Calculated properties

Calculations on trigonal SnPt3S4Se4 in P3m1 with DFT-LDA (remark: doubtful: it includes the strain energy of another functional's geometry) yield a ΔEf of -0.4 eV atom⁻¹.